Simulation summary

At the r²SCAN level, Y2Co3RuSi2Ge2 (Pm) (2 + 2 superlattice) shows a density of electronic states g(E) within roughly 0.4 eV on either side of the Fermi level of 0.493 states/eV per atom and a spin polarization near the Fermi level of 11.19 %.

According to GGA-PBEsol, beta-MoGe2 (I4/mmm) has a density of electronic states g(E) within roughly 0.4 eV on either side of the Fermi level of 0.258 states/eV per atom.